- substitutional Pd at the Al site 4.9 Å below the Al/Sc-terminated Al3Sc(111) surface: RPBE on rescaled rev-vdW-DF2 geometries (remark: the same calculation in rev-vdW-DF2 missed its lab check on pure metals) substitution energy (Pd taken from solid Pd, Al returned to solid Al) -0.92 eV
- bixbyite-type Y2O3(111) with 9.3 HCl per nm² adsorbed on the clean surface, in-plane supercell area: 1.94 nm2: r2SCAN+rVV10 (remark: a rebuilt layer, which a real surface needn't reach; from a provisional projection) mean ICOHP of the intact back bonds to O before the modification (surface Y bonded to 2 Cl of the added atoms) -3.61 eV, mean ICOHP of the intact back bonds to O after the modification (surface Y bonded to 2 Cl of the added atoms) -3.41 eV